Computed values

Crystal, Space group, System, Method, Remark, Result
hexagonal NbSi2, No. 180, Si-site Hf, r2SCAN, not checked against measurements, solution energy (against bulk Hf and bulk Si) 1.64 eV
cubic PtAl2, No. 225, Pt-site Au, RPBE on r2SCAN geometries, not checked against measurements, solution energy (against bulk Au and bulk Pt) 1.29 eV
cubic OsAl, No. 221, "Os-site W, rich limits set by the pure elements or spontaneous vacancies, ignoring other compounds", PBEsol on r2SCAN geometries, not checked against measurements; may not be converged with the cell's size, "solution energy (Os-rich, W from bulk W) 1.11 eV; solution energy (Al-rich, W from bulk W) 0.40 eV"
cubic ZrC, No. 225, Zr-site Pd, PBEsol on r2SCAN geometries, not checked against measurements, solution energy (against bulk Pd and bulk Zr) 5.38 eV
cubic TiC, No. 225, "P at a vacancy trap on the Ti sublattice, P next to 4 C, host C displaced off the lattice sites, including the vacancy's formation, P taken from P2 gas, removed Ti referred to the pure element", PBEsol on rescaled r2SCAN geometries, not checked against measurements, solution energy (without zero-point energy) 3.51 eV; solution energy (with zero-point energy from r2SCAN) 3.57 eV
cubic ZrN, No. 225, "Zr-site Re, rich limits set by the pure elements or spontaneous vacancies, ignoring other compounds", r2SCAN, not checked against measurements, "solution energy (Zr-rich, Re from bulk Re) 4.58 eV; solution energy (N-rich, Re from bulk Re) 2.37 eV"
amorphous GeS2 network, -, "one Cl2 molecule, at one cell's lowest site, centred 3.68 Å from the nearest atom of the undisturbed glass, closest contact Cl to S 2.65 Å", r2SCAN+rVV10, "not checked against measurements; a learned potential made the glass; for the intact gas, which may also react with the glass", "solution energy (from the free gas, negative if bound) -0.76 eV; zero-point correction to the solution energy 0.01 eV"
hexagonal MoP, No. 187, P-site Be, optB86b-vdW on r2SCAN geometries, not checked against measurements, solution energy (against bulk Be and bulk P) 1.54 eV